r²SCAN predicts that the (100) face of Ag2 S1 Te1 (Cmc2_1, #36) (4.4 Å thick film) has an electron affinity of 3.71 eV.
LDA predicts that a 2D sheet of Ca1 Cl2 O4 (Ccce, #68) (2L) has an electron affinity of 2.03 eV.
r2SCAN+D3(BJ) gives the (10-10) face of alpha-UO3 (P-3m1, #164) (13.0 Å thick film) an electron affinity of 5.74 eV.
PBEsol gives the (110) face of F6 Fr1 Mn1 Rb1 (F-43m, #216) (6.3 Å thick film) an electron affinity of 4.03 eV.
HSE06 gives the (100) surface of Sr2TiPtO6 (I4/m) (5.5 Å film) an electron affinity of 3.62 eV.
sX-LDA predicts that the (100) face of Ce1 O4 Sr2 (Pbam, #55) (9.1 Å thick film) has an electron affinity of 2.99 eV.
LDA predicts that the (11-20) surface of Ga3Al2P4Sb (R3m) (5.9 Å film) has an electron affinity of 5.10 eV.
HSE06 predicts that the (110) face of Ge4 Se1 Te3 (P2/c, #13) (10.4 Å thick film) (remark: doubtful: the cells may differ in a second way, such as a distortion that only some of them made, so their differences needn't come from the stated change) has an electron affinity of 3.47 eV.
r2SCAN+rVV10 predicts that the (100) face of Ca1 S5 Sr4 (I4/mmm, #139) (8.4 Å thick film) has an electron affinity of 1.74 eV.
r²SCAN predicts that the (100) face of Ga2 Ge1 Mg1 N4 (I-42m, #121) (6.9 Å thick film) has an electron affinity of 5.84 eV.
HSE06 gives the (11-20) face of K1 O2 Pr1 (R-3m, #166) (3.6 Å thick film) (remark: doubtful) an electron affinity of 0.96 eV.
r2SCAN+rVV10 predicts that the (010) face of double perovskite LiLa2ReO6 (8.5 Å thick film) has an electron affinity of 4.20 eV.
r²SCAN gives the (11-20) face of Al3 As5 B1 In1 (R3m, #160) (3.9 Å thick film) an electron affinity of 3.73 eV.
r²SCAN predicts that the (010) face of Cd4 S3 Te1 (Cm, #8) (8.5 Å thick film) has an electron affinity of 3.97 eV.
N12 predicts that the (11-20) face of K1 Li1 Sb1 Tl1 (R3m, #160) (7.1 Å thick film) has an electron affinity of 2.86 eV.
HISS+SOC gives a slab cut parallel to the (11-20) plane of As2 Au1 Cs3 K2 (≈9-Å-thick layer with the outermost Au substituted by Ag, indices in the ordered crystal's lattice basis) an electron affinity of 1.89 eV.
r2SCAN+rVV10 gives the (11-20) surface of YScCu2O4 (P-3m1) (8.4 Å film) an electron affinity of 1.64 eV.
HSE06 gives the (11-20) surface of InGa4PAs4 (R3m) (8.1 Å film) an electron affinity of 3.74 eV.
rSCAN gives the (11-20) surface of LiAuH2 (R-3m) (11.0 Å film) an electron affinity of 3.80 eV.
r²SCAN predicts that the (010) surface of K2CuNbSe4 (Fddd) (13.4 Å film) has an electron affinity of 3.29 eV.
r2SCAN+rVV10+SOC predicts that the (110) face of As2 Ga1 K2 Li1 (Cmce, #64) (14.4 Å thick film) has an electron affinity of 2.25 eV.
r²SCAN predicts that the (001) surface of LaScO3 (P21/m) (12.8 Å film) has an electron affinity of 1.51 eV.
HISS gives the (010) surface of MgCdZnTe3 (Imm2) (8.9 Å film) an electron affinity of 3.27 eV.
PBEsol predicts that the (11-20) face of Ag2 K1 Rb1 Te2 (P-3m1, #164) (7.1 Å thick film) has an electron affinity of 2.95 eV.